| formula | symmetry | functional | lowest optical phonon frequency at Γ (imaginary shown as negative) [cm-1] |
|---|---|---|---|
| CuScTi | Cmmm | GGA-PBEsol | 72.71 |